Simulation summary

With PET-OMat-S+D3(BJ) (machine-learned potential), we obtain for rhombohedral Cu<sub>3</sub>NbSe<sub>3</sub>Te [R3m] a bulk modulus of 42 GPa.
With HSE06+D3, we obtain for rhombohedral COSe [R3m] a bulk modulus of 4 GPa.
With PET-OMat-S (machine-learned potential), we obtain for tetragonal SrEu<sub>4</sub>Ag<sub>5</sub> [P4/mmm] (in the unit cell of SrCa<sub>4</sub>Ag<sub>5</sub>) a bulk modulus of 44 GPa.
Calculations on Pb2Sn3O8 [C2/m] with DFT-PBEsol yield a bulk modulus of 80 GPa.
Calculations on Au3Pd [I4/mmm] (on the lattice of Au3Cu) with DFT-PBEsol yield a bulk modulus of 225 GPa.
With PET-MAD-S 1.6 (machine-learned potential), we obtain for cubic K<sub>2</sub>ZrPoO<sub>6</sub> [Fm-3m] a bulk modulus of 151 GPa.
With DFT-PBEsol, we obtain for cubic Mn<sub>2</sub>GaS<sub>4</sub> [Fd-3m] (remark: not the ground state; doubtful: the run may have ended in a false, metastable or unconverged electronic or spin state) a bulk modulus of 3 GPa.
Calculations on tetragonal Co<sub>4</sub>NiAl<sub>5</sub> [P4/mmm] with EAM (force field) yield a bulk modulus of 124 GPa.
Calculations on GaAsS4 [I-4] (using the InAsS4 cell parameters) with HISS+SOC yield a bulk modulus of 15 GPa.
Calculations on orthorhombic Pt<sub>5</sub>Zn<sub>3</sub> [Cmmm] with MACE-MPA-0 (machine-learned potential) yield a bulk modulus of 187 GPa.
With hybrid DFT (HSE06), we obtain for TaPt6Pb [P4/mmm] a bulk modulus of 219 GPa.
With DFT-PBEsol, we obtain for monoclinic Cs<sub>4</sub>MgCdGe<sub>2</sub> [C2/m] a bulk modulus of 13 GPa.
Calculations on trigonal MgCd<sub>3</sub>Zn<sub>2</sub>Se<sub>6</sub> [P3m1] with PET-OMAD-S+D3(BJ) (machine-learned potential) yield a bulk modulus of 57 GPa.
With PET-MAD-S 1.6 (machine-learned potential), we obtain for hexagonal Zr<sub>4</sub>ZnCdC<sub>2</sub> [P-6m2] a bulk modulus of 106 GPa.
Calculations on monoclinic Sc<sub>4</sub>SiS<sub>4</sub> [Cc] with PET-OMat-S (machine-learned potential) yield a bulk modulus of 78 GPa.
Calculations on MnCo3Fe2Ni2 [P-4m2] with DFT (LDA) (remark: not the ground state; doubtful) yield a bulk modulus of 239 GPa.